Q: What does r2SCAN meta-GGA give for intermetallic Pd2Pt3Zn3 (Immm, #71)?
A: The palladium 4d occupation number per atom is 9.4, the occupied Pd 4d band center relative to the Fermi level is -2.88 eV, the platinum 5d occupation number per atom is 9.2, the occupied Pt 5d band center relative to the Fermi level is -3.22 eV, the zinc 3d occupation number per atom is 10 and the occupied Zn 3d band center relative to the Fermi level is -7.33 eV.

Q: What does r2SCAN meta-GGA give for Sc7In (Fm-3m)?
A: The scandium 3d occupation number per atom is 1.8, the occupied Sc 3d band center relative to the Fermi level is -0.89 eV, the indium 5s occupation number per atom is 1.3, the occupied In 5s band center relative to the Fermi level is -5.91 eV, the indium 5p occupation number per atom is 3.0 and the occupied In 5p band center relative to the Fermi level is -2.09 eV.

Task: estimate the r2SCAN meta-GGA result for lanthanum cobalt copper germanide (LaCoCuGe2) (I-4m2, #119).
Answer: lanthanum 5d occupation number per atom 2.3, occupied La 5d band center relative to the Fermi level -2.67 eV, lanthanum 4f occupation number per atom 0.2, occupied La 4f band center relative to the Fermi level -1.93 eV, cobalt 3d occupation number per atom 7.7 and occupied Co 3d band center relative to the Fermi level -2.49 eV

Task: estimate the r2SCAN+U result for CrV2(PO4)3 (C2/c).
Answer: chromium 3d occupation number per atom 4.0, occupied Cr 3d band center relative to the valence band maximum -4.13 eV, vanadium 3d occupation number per atom 3.1, occupied V 3d band center relative to the valence band maximum -2.47 eV, phosphorus 3p occupation number per atom 1.0 and occupied P 3p band center relative to the valence band maximum -6.97 eV

Task: estimate the r2SCAN meta-GGA result for palladium tin germanide (Pd6Sn2Ge) (P-62m, #189).
Answer: palladium 4d occupation number per atom 9.4, occupied Pd 4d band center relative to the Fermi level -3.15 eV, tin 5s occupation number per atom 1.4, occupied Sn 5s band center relative to the Fermi level -8.12 eV, tin 5p occupation number per atom 2.6 and occupied Sn 5p band center relative to the Fermi level -3.79 eV

Q: What does r2SCAN meta-GGA give for intermetallic TiPdAuGa (F-43m, #216)?
A: The gallium 4s occupation number per atom is 1.2, the occupied Ga 4s band center relative to the Fermi level is -7.32 eV, the gallium 4p occupation number per atom is 2.6 and the occupied Ga 4p band center relative to the Fermi level is -3.70 eV.

Q: What does r2SCAN meta-GGA give for intermetallic TaMn2 (Fd-3m, #227)?
A: The tantalum 5d occupation number per atom is 4.1, the occupied Ta 5d band center relative to the Fermi level is -2.39 eV, the manganese 3d occupation number per atom is 5.8 and the occupied Mn 3d band center relative to the Fermi level is -2.39 eV.

Q: What does r2SCAN meta-GGA give for magnesium palladium platinum antimonide (MgPd4PtSb) (P4/mmm, #123)?
A: The palladium 4d occupation number per atom is 9.4, the occupied Pd 4d band center relative to the Fermi level is -2.70 eV, the platinum 5d occupation number per atom is 9.3, the occupied Pt 5d band center relative to the Fermi level is -2.46 eV, the antimony 5s occupation number per atom is 1.5 and the occupied Sb 5s band center relative to the Fermi level is -10.08 eV.

Task: estimate the r2SCAN meta-GGA result for potassium platinum oxide (K3Pt2O4) (Cmcm, #63).
Answer: potassium 3p occupation number per atom 6.0, occupied K 3p band center relative to the valence band maximum -13.64 eV, platinum 5d occupation number per atom 8.2, occupied Pt 5d band center relative to the valence band maximum -2.91 eV, oxygen 2p occupation number per atom 5.0 and occupied O 2p band center relative to the valence band maximum -3.77 eV

Task: estimate the r2SCAN+rVV10 result for mercury gallium bromide (Hg2Ga2Br7) (Cm, #8).
Answer: mercury 5d occupation number per atom 10, occupied Hg 5d band center relative to the Fermi level -6.10 eV, gallium 4s occupation number per atom 1.0, occupied Ga 4s band center relative to the Fermi level -8.91 eV, gallium 4p occupation number per atom 1.6 and bromine 4p occupation number per atom 5.3

Q: What does r2SCAN meta-GGA give for intermetallic Sc4Rh2PtZn (R-3m, #166)?
A: The scandium 3d occupation number per atom is 1.9, the occupied Sc 3d band center relative to the Fermi level is -2.47 eV, the rhodium 4d occupation number per atom is 8.4, the occupied Rh 4d band center relative to the Fermi level is -2.73 eV, the platinum 5d occupation number per atom is 9.0 and the occupied Pt 5d band center relative to the Fermi level is -4.14 eV.

Task: estimate the r2SCAN+rVV10 result for C19H14Au2Cl2NP (P-1, #2).
Answer: nitrogen 2p occupation number per atom 3.0, occupied N 2p band center relative to the valence band maximum -4.92 eV, hydrogen 1s occupation number per atom 0.7, occupied H 1s band center relative to the valence band maximum -5.48 eV, gold 5d occupation number per atom 9.5 and occupied Au 5d band center relative to the valence band maximum -2.28 eV

Task: estimate the r2SCAN+rVV10 result for AlAsO3 (R-3).
Answer: aluminum 3p occupation number per atom 0.7, occupied Al 3p band center relative to the valence band maximum -4.79 eV, arsenic 4s occupation number per atom 1.4, occupied As 4s band center relative to the valence band maximum -7.38 eV, arsenic 4p occupation number per atom 1.7 and occupied As 4p band center relative to the valence band maximum -4.06 eV

Q: What does r2SCAN+rVV10 give for barium arsenide (BaAs3) (C2/m, #12)?
A: The barium 5p occupation number per atom is 6.0, the occupied Ba 5p band center relative to the Fermi level is -13.91 eV, the arsenic 4s occupation number per atom is 1.7, the occupied As 4s band center relative to the Fermi level is -11.26 eV, the arsenic 4p occupation number per atom is 3.7 and the occupied As 4p band center relative to the Fermi level is -3.49 eV.

Task: estimate the r2SCAN+U result for rubidium copper nickel chloride (Rb3Cu2NiCl9) (P-3m1, #164).
Answer: chlorine 3p occupation number per atom 5.6 and occupied Cl 3p band center relative to the Fermi level -1.97 eV

Q: What does r2SCAN meta-GGA give for Pd7GaAs2Te2 (I4/mmm, #139)?
A: The arsenic 4s occupation number per atom is 1.7, the occupied As 4s band center relative to the Fermi level is -11.45 eV, the arsenic 4p occupation number per atom is 3.4, the occupied As 4p band center relative to the Fermi level is -3.71 eV, the tellurium 5s occupation number per atom is 1.8 and the occupied Te 5s band center relative to the Fermi level is -11.59 eV.

Q: What does r2SCAN meta-GGA give for intermetallic FePt4 (C2, #5)?
A: The iron 3d occupation number per atom is 6.4, the occupied Fe 3d band center relative to the Fermi level is -3.89 eV, the platinum 5d occupation number per atom is 9.0 and the occupied Pt 5d band center relative to the Fermi level is -3.51 eV.

Q: What does r2SCAN meta-GGA give for intermetallic Sr2InGa3Al4 (P-4m2, #115)?
A: The gallium 4p occupation number per atom is 2.5, the occupied Ga 4p band center relative to the Fermi level is -3.06 eV, the aluminum 3p occupation number per atom is 2.2 and the occupied Al 3p band center relative to the Fermi level is -3.49 eV.

Q: What does r2SCAN meta-GGA give for CaCu2Si8O20 (P-421c)?
A: The copper 3d occupation number per atom is 9.0, the occupied Cu 3d band center relative to the valence band maximum is -2.60 eV, the silicon 3p occupation number per atom is 0.9, the occupied Si 3p band center relative to the valence band maximum is -4.90 eV, the oxygen 2p occupation number per atom is 5.2 and the occupied O 2p band center relative to the valence band maximum is -2.98 eV.

Task: estimate the r2SCAN+U result for Ca2Cr(PO4)2·2H2O (P-1).
Answer: chromium 3d occupation number per atom 4.4, occupied Cr 3d band center relative to the valence band maximum -1.72 eV, hydrogen 1s occupation number per atom 0.4, occupied H 1s band center relative to the valence band maximum -9.81 eV, phosphorus 3p occupation number per atom 1.0 and occupied P 3p band center relative to the valence band maximum -7.31 eV

Q: What does r2SCAN meta-GGA give for intermetallic EuZn2Sn2 (P4/nmm, #129)?
A: The tin 5s occupation number per atom is 1.5, the occupied Sn 5s band center relative to the Fermi level is -7.77 eV, the tin 5p occupation number per atom is 3.4 and the occupied Sn 5p band center relative to the Fermi level is -3.09 eV.

Q: What does r2SCAN+rVV10 give for C16H18N4Na2O12V2 (P-1)?
A: The nitrogen 2p occupation number per atom is 3.4, the occupied N 2p band center relative to the valence band maximum is -4.78 eV, the hydrogen 1s occupation number per atom is 0.5 and the occupied H 1s band center relative to the valence band maximum is -6.43 eV.

Q: What does r2SCAN meta-GGA give for yttrium platinum germanide (YPt7Ge2) (I4/mmm, #139)?
A: The germanium 4p occupation number per atom is 2.8 and the occupied Ge 4p band center relative to the Fermi level is -5.12 eV.

Task: estimate the r2SCAN+rVV10 result for K2Sc2Sb2S (I4/mmm, #139).
Answer: antimony 5p occupation number per atom 4.3, occupied Sb 5p band center relative to the Fermi level -1.68 eV, sulfur 3p occupation number per atom 4.8 and occupied S 3p band center relative to the Fermi level -4.75 eV